compound  space group  system  method  remark  largest spin moment on one atom [μB]
plutonium triiodide  Cmcm, orthorhombic  two-dimensional (2D) nanosheet, 2L  HSE06+D3(BJ)  -  4.918
FeYF6  C2/m, monoclinic  (100) slab, 5.2 Å slab  HSE06  -  4.290
AlMo4S8  I-4m2, tetragonal  (001) slab, 9.7 Å slab  HISS  doubtful: the cells may be in different spin or electronic states, so their differences needn't come from the stated change  0.642
vanadium(III) oxyfluoride  P41212, tetragonal  -  HISS  -  1.646
namansilite (MnNaSi2O6)  -  (110) slab, 12.6 Å slab  HSE06  -  3.759
NiPd2  Immm, orthorhombic  (001) slab, 12.2 Å slab  HSE06  doubtful: the cells may be in different spin or electronic states, so their differences needn't come from the stated change  1.522
Li3SbNi2O6  C2/m  (010) surface, 8.9 Å film  r²SCAN+rVV10  -  1.657
Cr5CsSe8  C2/m, monoclinic  -  optPBE-vdW  -  2.994